Computed values

Cs4CaBr6 [R-3c, #167]; r²SCAN+rVV10; in-plane (ab) electron effective mass: 0.42 m_0; me*[001]: 0.39 m_0
MgFe5Rh6 [Immm, #71]; DFT (r2SCAN); magnetization: 1.61 T; P(EF): -72 %